Task: estimate the r²SCAN+rVV10 result for Rb2Te2 in P63/mmc.
Answer: bulk elastic modulus 13 GPa